Simulation summary

orthorhombic lithium aluminum hexafluoride, O-on-F substitution (OF), Wyckoff site 4a, x = 0.01, y = 0.41, z = 0.66 by r²SCAN with HSE06 band edges -> number of unpaired electrons in the +1 charge state 2, number of unpaired electrons in the 0 charge state 1, number of unpaired electrons in the -1 charge state 0.00